NaHgAs in Fddd was studied in r2SCAN+rVV10, where its net magnetic moment μ equals 0.00 μ_B/atom.
AgGaSiO$_{5}$ in P1 was studied in r²SCAN, where its net magnetic moment μ equals 0.02 μ_B/atom.
MgOsH$_{8}$ in I$\bar{4}$ was studied in r²SCAN, where its net magnetic moment μ equals 0.00 μ_B/atom.
Mn$_{3}$Ni in I4/mmm was studied in r²SCAN, where its net magnetic moment μ equals 1.02 μ_B/atom.
SrBi$_{2}$O$_{6}$ in P$\bar{3}$1m was studied in r²SCAN, where its net magnetic moment μ equals 0.00 μ_B/atom.
MgBe$_{3}$O$_{4}$ in Pna2$_{1}$ was studied in HSE06, where its net magnetic moment μ equals 0.00 μ_B/atom.
Within r²SCAN, Rh2Pt3Zn3 in P2/m is found to have a net magnetic moment μ of 0.00 μ_B/atom.
Within r2SCAN+rVV10, TiO$_{2}$(CO$_{2}$)$_{2}$ in P$\bar{1}$ is found to have a net magnetic moment μ of 0.00 μ_B/atom.
Within r2SCAN+rVV10, Ti$_{4}$CO$_{2}$ in Cmmm is found to have a net magnetic moment μ of 0.00 μ_B/atom.
LaAu$_{2}$InO$_{4}$ in Pbcn was studied in r²SCAN, where its net magnetic moment μ equals 0.00 μ_B/atom.
Within vdW-DF-cx, GaSe in Pnnm is found to have a net magnetic moment μ of 0.00 μ_B/atom.
Sc2AlN3 in R3m was studied in r²SCAN, where its net magnetic moment μ equals 0.00 μ_B/atom.
Sn$_{2}$SiO$_{6}$ in P2$_{1}$/c was studied in r2SCAN+rVV10, where its net magnetic moment μ equals 0.00 μ_B/atom.
Within r2SCAN+U, Li$_{2}$Zn$_{6}$MnFeO$_{8}$(CO$_{3}$)$_{2}$ in P1 (remark: the magnetic order is undecided) is found to have a net magnetic moment μ of 0.04 μ_B/atom.
YTaF8 in P21/c was studied in r2SCAN+rVV10, where its net magnetic moment μ equals 0.00 μ_B/atom.
Within r2SCAN+U, NaGaCr$_{2}$O$_{4}$ in R3m (remark: the magnetic order is undecided) is found to have a net magnetic moment μ of 0.00 μ_B/atom.